Computed values

| crystal | symmetry | method | ΔE$_f$ [eV atom⁻¹] |
|---|---|---|---|
| tetragonal beryllium indium sulfide BeIn$_2$S$_4$ | I-42m | r²SCAN+rVV10 | -0.9 |